monoclinic FeCuKCl5 (space group C2/c); DFT-HSE06; maximum magnitude of the atomic-sphere moment μ(Fe): 3.55 Bohr magnetons; maximum magnitude of the atomic-sphere moment μ(Cu): 0.61 Bohr magnetons; maximum magnitude of the atomic-sphere moment μ(Cl): 0.12 Bohr magnetons
beta-hafnium nitride bromide; r²SCAN+rVV10; mean atoms-in-molecules (AIM) charge on Hf: 2.40 e; mean atoms-in-molecules (AIM) charge on N: -1.74 e; mean atoms-in-molecules (AIM) charge on Br: -0.65 e